α-cristobalite SiO2(101) with 4.9 single silanols per nm², band of the Hf-H stretch of HfH bonded to four O (one mode per cell) at the reacting site after the step O-Hf(OMe)3* → O-HfH(OMe)2* + H2C=O (earlier: Hf(OMe)4 monomer binds at O-H and loses OMe as MeOH), 1.6 nm² cell | PBEsol (remark: not checked against measurements; another conformer than in r2SCAN+rVV10; the product may have lower forms; rough, from few k-points) | infrared intensity (per cell, summed over both in-plane directions): 73 km/mol